Calculated properties

interstitial O in amorphous In-Zn oxide (In:Zn = 2:1), mean over sites | HSE06 (relaxed in HSE06) (remark: a learned potential made the glass; not checked against measurements; it may sooner change its charge at most sites; a lower hop is often missed) | lowest single-hop barrier (charge -2, the spare oxide ion moves on): 0.95 eV | lowest single-hop barrier (charge 0, the O-O bond passes to another pair of O): 1.44 eV
NH₃* → NH₂* + H* on acac-precovered Ru(101̄5) (1.8 acac/nm²), 1.69 nm² cell, acac: acetylacetonate | optB88-vdW//rev-vdW-DF2 (remark: the same calculation in rev-vdW-DF2 missed its lab check on clean surfaces' barriers; the clean surface's cell may differ in width) | transition-state destabilisation relative to the clean surface, both energies referenced to the gas (positive = less stable): 0.07 eV
amorphous In-Ga-Zn oxide (In:Ga:Zn = 2:3:1), In atom (bonded to 6 O at 2.08 to 2.28 Å), defect-free, quenched sample 3 | DFT-r2SCAN (remark: such values missed their lab check, which had only other elements; a learned potential made the glass) | quadrupole coupling constant C_Q of ¹¹⁵In: 232 MHz | asymmetry parameter of the nuclear quadrupole interaction: 0.89
N dangling bond (two Si back-bonds) carrying added F in the interface region of Si₃N₄ on polar Al₀.₂₅Ga₀.₇₅N, amorphous Si₃N₄ on Al₀.₂₅Ga₀.₇₅N(0001) (metal polarity), interface 1, 3.3 Å into the Si₃N₄ | DFT-r2SCAN (remark: one site in one model; the defect moves or rebonds away from this site; the site was built around H, so may be tight; a lower structure may be missing; the passivant doesn't stay bonded at the defect; not checked against measurements) | energy gained by binding F, relative to interstitial F 4.7 Å into a-Si₃N₄, for E_F at the centre of the Al₀.₂₅Ga₀.₇₅N gap: -1.13 eV | F passivation (binding) energy vs. interstitial F at 4.7 Å depth in amorphous Si₃N₄, E_C − E_F = 0 in Al₀.₂₅Ga₀.₇₅N, positive if bound: -1.13 eV
hydroxylated hexagonal La2O3(0001), with 10.0 OH per nm², O atom (in C3H8AlO2; bonded to H and Al; accepting an H bond from O) of the adsorbed product of the step O-AlMe(OiPr)* + H2O → O-Al(OH)(OiPr)* + CH4 (earlier: AlMe2(OiPr) monomer binds at O-H and loses Me as CH4), coverage 0.83 per nm² | HSE06 ΔSCF on r²SCAN+rVV10 geometries (remark: its lab check passed, but had no case like this; one of several forms of this termination; the surface is metastable, as it has a lower form; the product may have lower forms; a little less sure, as it converged slowly) | O 1s core-level binding energy (CLBE, from the surface's pre-adsorption vacuum level, aligned to one measured peak): 535.74 eV
hydroxylated wurtzite ZnO(0001), with 5.6 bridging OH per nm², C atom (in C9H21O3Ti; bonded to 3 H and C; one of 6 alike) of the adsorbed product of the step O-H* + Ti(OiPr)4 → O-Ti(OiPr)3* + iPrOH, coverage 0.92 per nm² | r²SCAN ΔSCF on r²SCAN+rVV10 geometries (remark: not checked against measurements; the slab has an unscreened polarization field; the product may have lower forms) | core-level C 1s binding-energy shift (relative to C bonded to 3 H and C in gaseous Ti(OiPr)4): -2.35 eV | initial-state part of the C 1s shift (relative to C bonded to 3 H and C in gaseous Ti(OiPr)4): -1.42 eV | final-state (screening) part of the C 1s shift (relative to C bonded to 3 H and C in gaseous Ti(OiPr)4): -0.93 eV
SiH₂Cl₂* → SiH₂Cl* + Cl* step on a NiSi(111) slab with Ni/Si termination and 1.3 iPr-amd per nm² already adsorbed, 1.54 nm² cell, iPr-amd: N,N'-diisopropylacetamidinate | optB88-vdW//rev-vdW-DF2 (remark: the same calculation in rev-vdW-DF2 missed its lab check on clean surfaces' barriers; the clean surface's cell may differ in width; the clean surface's value is doubtful; it binds differently on the clean surface) | transition-state destabilisation relative to the clean surface, both energies referenced to the gas (positive = less stable): 0.00 eV
an O vacancy near the interface of SiO2 on the polar faces of 4H-SiC (model 3), 5.2 Å into the amorphous SiO2 from interface 2, the C face, (000-1), of 4H-SiC against SiO2, at a site bonded to 2 Si | TASK (remark: one site in one model; a metastable level in HSE06; not converged with the cell's size; the same calculation in HSE06 missed its lab check) | position of the +2/+1 charge transition level relative to the valence-band maximum of 4H-SiC: 0.65 eV
monoclinic HfO₂ (1̄11) surface after fluorination (18.3 × 10¹⁴ F atoms/cm²), Cl atom (in a molecule with no bond to the surface; bonded to 2 F) of intact adsorbed ClF3, surface coverage 0.76 nm⁻² | PBEsol ΔSCF on r²SCAN+rVV10 geometries (remark: not checked against measurements; the surface is metastable, as it has a lower form; partly dissociated, with a bond stretched by over 18%; a bond of the surface opens; less sure, as electrons probably drifted into a level that the hole pulls down; a charge-transfer final state, so the main line may lie higher; functionals disagree widely) | ΔBE(Cl 2p3/2) vs. gas-phase ClF₃ (reference Cl bonded to 3 F): -0.76 eV
the reaction SiCl* → Cl* + Si* on Co/Si-terminated CoSi2(110) | optB88-vdW//rev-vdW-DF2 (remark: the same calculation in rev-vdW-DF2 missed its lab check) | E_a from the adsorbed reactant: 0.86 eV
*AlHCl₂ → *AlCl₂ + *H on Ni₂Al₃(101̄1) (Al-terminated) | r²SCAN+rVV10//rev-vdW-DF2 (remark: this method puts whole depositions too far uphill) | reaction energy for separately adsorbed reactants and products: 0.29 eV
exchange reaction NbH₂Cl₃(g) + BH₃(g) → NbH₃Cl₂(g) + BH₂Cl(g) | collision-limit rate theory on ωB97M-V//ωB97X-D3(BJ) (remark: not checked against measurements; no saddle was found, and the real rate may be far lower; the pair may be trapped as a complex) | log10 rate constant (upper bound, cm3 molecule-1 s-1, 100 °C, high-P limit): -12.5 | log10 rate constant (upper bound, cm3 molecule-1 s-1, 200 °C, high-P limit): -11.7 | log10 rate constant (upper bound, cm3 molecule-1 s-1, 300 °C, high-P limit): -11.1 | log10 rate constant (upper bound, cm3 molecule-1 s-1, 400 °C, high-P limit): -10.7
rutile GeO₂, oxygen divacancy (V_O–V_O), paramagnetic S = 1/2 center, net charge +1, roughly C2h geometry | PBEsol on HSE06 geometries | total spin-up minus spin-down population of the Ge atoms: 0.56 electrons | total spin-up minus spin-down population of the O atoms: 0.43 electrons
HF-modified Ge(100) (3.1 HF nm⁻² added to the bare p(2×2) buckled-dimer surface), recoil ejection of F from the surface, outward normal impulse on an outermost fluorine atom bound to 1 surface germanium atom, 1.28 nm² simulation cell at 0 K | DFT-r2SCAN (remark: this method missed its lab check on differences between elements' cohesive energies) | neutral F removal energy at frozen geometry: 4.82 eV
O_i in a-In-Zn-O (In:Zn = 1:5), site that relaxes to a peroxide ion in charge state 0, with one O bonded to two In at 2.16 and 2.21 Å and the second O to two Zn at 1.97 and 2.00 Å | DFT-HSE06 (remark: a learned potential made the glass; not checked against measurements, and a related check on crystals missed; a single hole may be bound too weakly; one site in one model; includes a lasting rearrangement of the glass; a lower form of another sort isn't counted) | effective electron–electron correlation energy U: -0.57 eV
a-As₂Se₃, reaction As-As + HCl → As-Cl + H-As of one molecule with one As-As bond, lowest identified by screening such bonds | r²SCAN+rVV10 (remark: this method missed its lab check on reaction energies; a learned potential made the glass) | E(product) − E(empty glass) − E(free molecule): -0.10 eV